We ran DFT (PBEsol) on an isolated sheet of ordered TiS1.5Se0.5 and found that its average distance from each atom to its closest neighbor is 2.407 Å, its separation of the outermost nuclei along the surface normal is 3.143 Å, its a is 3.322 Å, its lattice constant b is 5.756 Å and its mean bond length between the Ti site and its 10 nearest neighbours is 2.799 Å.

We ran DFT (PBE) on lanthanum aluminum oxide (LaAlO3) (I4/mcm, #140) and found that its ΔH_f is -3.32 eV per atom. In experiments on LaAlO3 (perovskite, R-3c), the formation enthalpy is -1801.6 kJ/mol (298 K).

We ran r2SCAN meta-GGA on titanium niobium tin antimonide (Ti3Nb3SnSb) (R3, #146) and found that its calculated bandgap energy is 0.00 eV.

We ran r2SCAN meta-GGA on MgGeN2 (P3m1, #156) and found that its volume is 11.9 Å³/atom.